First-principles data

| compound | space group | system | theory | lowest optical phonon at the zone centre (negative if imaginary) [cm⁻¹] |
|---|---|---|---|---|
| Pd4InSn2Sb | I4/mmm | - | PET-OMat-S (machine-learned potential) | -95.84 |
| GaAl2P3 | P3m1 | - | DFT-r2SCAN | 87.44 |
| Ni3AgCu2 | P3m1 | - | EAM (force field) | 43.90 |
| Pb2CdSnTe4 | R-3m | - | DFT-PBEsol | 40.73 |
| C10H14O4Pt | P-1 | - | r²SCAN+D3(BJ) | 57.44 |
| Rb3Nb2S11 | C2/c | - | DFT-PBEsol | 21.95 |
| Sc3AsS3 | Cm | - | MACE-MPA-0 (machine-learned potential) | 68.81 |
| tetragonal CaTiO3 | - | +1.5% axial strain in the [110] direction | DFT-HSE06 | -146.5 |